formula	case	theory	remark	result
gas-phase reaction WF5(NHtBu) → WF5 + NHtBu	-	PBE0-D3(BJ)	not checked against measurements	ΔH_diss(298 K) of the bond 311.0 kJ mol⁻¹; ΔrS(298 K, 1 bar) 211 J/(mol K)
wurtzite AlN	aluminum-site lead, defect charge -1, concentration 1e20 cm⁻³, carrier-phonon scattering not included	PBEsol (partly with r2SCAN force constants) + T-matrix and Boltzmann transport	the same calculation in r2SCAN missed its lab check on dopants that give free carriers; the defect's scattering is probably a little low	mode-averaged phonon-defect scattering rate at ν = 2 THz 590 ns⁻¹; mode-averaged phonon-defect scattering rate at ν = 3 THz 330 ns⁻¹; mode-averaged phonon-defect scattering rate at ν = 4 THz 87 ns⁻¹; mode-averaged phonon-defect scattering rate at ν = 6 THz 98 ns⁻¹; mode-averaged phonon-defect scattering rate at ν = 8 THz 130 ns⁻¹; mode-averaged phonon-defect scattering rate at ν = 12 THz 140 ns⁻¹
H_i near the interfaces of HfO₂ with a SiO₂ interlayer on Si(110)	1.7 Å into the amorphous HfO2 from interface 3, the second interface of SiO2 with HfO2, bonded to 1 O at charge +1, bonded to 2 Hf at charge -1	r²SCAN	one site in one model; the same calculation in HSE06 missed its lab check	U_eff = E(q+1) + E(q−1) − 2E(q) at q = 0 -3.96 eV
isolated neutral N–Si atom pair	lowest-energy state found, classical scattering from the repulsive branch, as a function of c.m. collision energy	scalar-relativistic CCSD(T)	not checked against measurements	momentum-transfer cross section at 100 eV 1.97 Å²; momentum-transfer cross section at 300 eV 0.982 Å²; momentum-transfer cross section at 1000 eV 0.410 Å²